Simulation summary

Calculations on neutral antisite tantalum on the tungsten sublattice (Ta$_{\mathrm{W}}$) (site 3 of 3) in Mo$_2$W$_3$TaN$_6$ (Cm, monoclinic) (pure-element reservoirs, 36-atom supercell) with MACE-MPA-0 (machine-learned potential) yield a defect formation energy of -1.56 eV. Calculations on an atomically thin sheet of HgCdAsBr (Pmma, orthorhombic) (1-layer slab) with DFT (LDA) yield an E$_{vac}$ − E$_{VBM}$ of 5.63 eV. Calculations on a (11$\bar{2}$0) slab of CuBaTeO$_6$ (P312, trigonal) (d$_{slab}$ = 7.7 Å) with DFT-r2SCAN yield an average distance from each atom to its closest neighbor of 1.927 angstrom, a slab thickness between the outermost nuclei of 7.324 angstrom and a shortest interatomic distance of 1.749 angstrom. Calculations on tantalum substituting for titanium (Ta$_{\mathrm{Ti}}$) (site 2 of 2) in GaTi$_8$C$_4$ (C2/m, monoclinic) (sublattice concentration 1/16) with r²SCAN-L (remark: doubtful: it includes the strain energy of another functional's geometry) yield a substitution energy of 0.23 eV.